DFT results

Task: estimate the DFT-r2SCAN result for Cs1 F3 O3 Ti2 in I4₁.
Answer: magnetic moment per atom 0.0 μB/atom

Task: estimate the DFT-r2SCAN result for Cr4 Mn2 Se1 Te7 in R3m.
Answer: largest site-resolved magnetic moment 4.26 μ_B, spontaneous magnetization 0.69 T, unsigned degree of spin polarisation at EF 100 % and energy of the lowest non-ferromagnetic order relative to the ferromagnetic state 18 meV per magnetic atom

Task: estimate the r²SCAN+rVV10 result for AgAuIn2Te4 in P21.
Answer: cell volume per atom 33 Å^3/atom

Q: What does DFT-PBE give for Gd1 K1 S2 in R-3m?
A: The largest site-resolved magnetic moment is 6.89 μ_B, the spontaneous magnetization is 0.00 T and the energy of the lowest non-ferromagnetic order relative to the ferromagnetic state is -5 meV per magnetic atom.